{"formula": "4H-silicon carbide", "case": "Ta_Si defect, 4H polytype, charge 0, spin 1/2, on the quasi-cubic site of Si, about C1 symmetry", "xc": "DD-PBE0 on HSE06 geometries", "remark": "not fully relaxed", "total spin population on the C atoms [electrons]": 0.20, "total spin population on the Si atoms [electrons]": 0.23, "total spin population on the Ta atoms [electrons]": 0.57}